First-principles data

When neutral S<sub>Zr</sub> in trigonal Hf<sub>2</sub>ZrS<sub>6</sub> (space group #164) (36-atom cell) is calculated with PBE+D3(BJ), the average outward displacement of the defect's nearest neighbors is -0.063 Å and the largest atomic shift in the host crystal is 0.223 Å.